DFT results

Calculations on Hf5Sc2N7 (space group R-3m) (NM calculation) with r2SCAN yield a V/N of 11.5 A^3/atom.

With r²SCAN+rVV10, we obtain for the (103) surface of CdGa6As4Se4 (space group P-42m) a surface energy γ of 0.76 J/m2.

With r2SCAN, we obtain for C14 Be2V (space group P63/mmc) a theoretical density of 3.94 g/cm^3, an E_hull (compound itself excluded from the hull) of -49 meV atom⁻¹, an atomization energy per atom of 4.34 eV/atom and a D(EF) of 0.53 per eV per atom. Measurements on it find a density of 3.834 g/cm³ (X-ray density).

Calculations on SnMo2O8 (space group C2) with HSE06 yield a calculated band-gap energy of 2.64 eV.

Calculations on YSe2 (space group P4/nmm) with vdW-DF-cx yield a theoretical density of 6.11 g/cm^3 and a D(EF) of 0.16 per eV per atom.

With HSE06, we obtain for InDyI3Br (space group P-1) (remark: 4f levels left out) a calculated direct band gap of 3.26 eV and a calculated band gap with SOC of 3.15 eV.

With r2SCAN, we obtain for Al5Nb (space group C2/m) a V/N of 16.1 A^3/atom.

Calculations on Mo2WO6 (space group P42/mnm) with r²SCAN+U yield a calculated band-gap energy of 1.51 eV.